Simulation summary

According to PET-OMat-S (machine-learned potential), BiY₂S (Fd-3m, cubic) (remark: without LO-TO splitting) has an ω_max(Γ) of 233 cm-1.

At the DFT-r2SCAN level, ordered Si₀.₅Ge₀.₅ (Pnnm, orthorhombic) shows a polycrystalline shear modulus in the Voigt-Reuss-Hill approximation of 63.56 GPa, a Young's modulus (Voigt–Reuss–Hill average) of 152.7 GPa, a Poisson's ratio (Voigt–Reuss–Hill average) of 0.202, an empirically estimated Vickers hardness of 9.598 GPa and a longitudinal acoustic velocity (polycrystalline average) of 6.586 km/s.

At the DFT-PBEsol level, Co₂PdB (Cmcm, orthorhombic) shows an atomic volume of 10.1 Å³ per atom.

At the rVV10 level, C₁₀H₂₄P₂O₄ (C2/m, monoclinic) shows an atomic volume of 9.3 Å³ per atom.

According to DFT-PBEsol, Pd₄NiIr (Amm2, orthorhombic) (+1.5% (001) biaxial strain) has an atomic volume of 14.1 Å³ per atom.

According to DFT-HSE06, Zn₆IrSrBa (P3m1, trigonal) has a calculated energy gap of 0.00 eV.

According to vdW-DF-cx, AuV (P4/mmm, tetragonal) has a net magnetic moment μ of 0.00 Bohr magnetons per atom.

According to EAM (force field), sigma-AlTa₂ (+3.6% (110) biaxial strain) has a ΔE vs. the undeformed cell of 30.35 meV atom⁻¹ and an average in-plane normal stress (+ tensile, − compressive) of 7.294 GPa.

According to DFT-PBEsol, Ti₂N₂O (Cmc2₁, orthorhombic) has a m_e* of 0.93 m_0.

At the HSE06+D3(BJ) level, C2H6Hg2O6S2 (C2/c) (at 4.5 GPa) (remark: doubtful) shows a m_h* (harmonic average over directions) of 1.340 m_0.

At the SevenNet-l3i5 (machine-learned potential) level, Mo₂MnMgO₈ (P2, monoclinic) (-0.5% (010) biaxial strain) shows a ΔE vs. the undeformed cell of 0.381 meV atom⁻¹ and an average in-plane normal stress (+ tensile, − compressive) of -1.047 GPa.

At the DFT-PBEsol level, BeLiNaGeSe₄ (I-4, tetragonal) (-0.5% [001] uniaxial strain) shows a m_h* (harmonic average over directions) of 0.648 m_0, a ΔE vs. the undeformed cell of 0.030 meV atom⁻¹ and a uniaxial normal stress (compression negative) of -0.065 GPa.

At the DFT-r2SCAN level, Cr₃Se₄ (R-3, rhombohedral) shows a density ρ of 5.902 g/cc, a ⟨d_NN⟩ of 2.404 Å, a unit cell dimension a of 9.300 Å, a lattice parameter c of 10.63 Å and an average distance from the Cr site to its 9 nearest neighbors of 2.465 Å. In the lab, Cr3Se4 (monoclinic, NiAs-related, C2/m) shows a density of 5.818 g/cm³ (X-ray density, X-ray diffraction).

According to vdW-DF-C09, BaLi₂AsP (I4mm, tetragonal) has an atomic volume of 20.7 Å³ per atom.

According to DFT-PBEsol, CrNi12Sn3 (P4/mmm) has a unit cell dimension a of 3.641 Å, a lattice parameter c of 14.46 Å, a density ρ of 9.643 g/cc and a ⟨d_NN⟩ of 2.525 Å.

According to DFT-HSE06, BP (P42/mnm) has a m_e* of 0.34 m_0. Experiment gives BP (zincblende, F-43m) an electron mass of 0.67 m_e (300 K).

According to SCAN, Zr₆TiSc (P-6m2, hexagonal) (remark: doubtful: it includes the strain energy of another functional's geometry) has a ΔE_f of 0.00 eV/atom.

According to DFT-PBEsol, Ag₅Eu₄Sr (P4/mmm, tetragonal) has a net magnetic moment μ of 2.85 Bohr magnetons per atom.

According to mBJ, beta-tin(II) sulfide (-1% (010) biaxial strain) has a m_e* of 0.27 m_0. When unstrained SnS (Pnma) is measured, the electron mass is 0.45 m_e (density-of-states, approximate).

At the SCAN level, ordered In₀.₂Al₀.₈P₀.₈Sb₀.₂ (R3m, rhombohedral) (biaxially strained by +3% in the (0001) plane, cell otherwise fixed) shows a m_h* (harmonic average over directions) of 0.279 m_0.

According to DFT-PBEsol, CoOsZr₂ (R-3m, rhombohedral) (remark: not the ground state) has an atomic volume of 16.5 Å³ per atom.

At the rSCAN level, Mn₂HfBa₃O₉ (P3m1, trigonal) shows a net magnetic moment μ of 0.00 Bohr magnetons per atom.

According to DFT (LDA), La2AlO2 (I4/mmm) has a mean density of states in a window of roughly ±0.2 eV centred on E_F of 0.969 states/eV per atom.

According to GFN1-xTB (tight binding), B₇N₄P₃ (I-4m2, tetragonal) (+2% [100] uniaxial strain) has a calculated energy gap of 1.82 eV.